Calculated properties

rev-vdW-DF2 run on TlNbOBr4 (C2), at 1 GPa finished: atomic volume = 26 Å³ per atom
HSE06+D3 run on H2HgNCl (Pmma) finished: atomic volume = 15 Å³ per atom
r2SCAN-L run on TaRh2Zn (Pmmm) finished: atomic volume = 15 Å³ per atom
r2SCAN run on Ga5P3Sb2 (R3m), under biaxial strain of +1% in the (11-20) plane finished: atomic volume = 24 Å³ per atom